With r2SCAN+rVV10, we obtain for tetragonal ordered CdTe<sub>0.5</sub>Se<sub>0.5</sub> (space group P-4m2) (remark: doubtful: it includes the strain energy of another functional's geometry) an E<sub>mix</sub> (ref. CdTe and CdSe, both F-43m) of 14.45 meV/atom.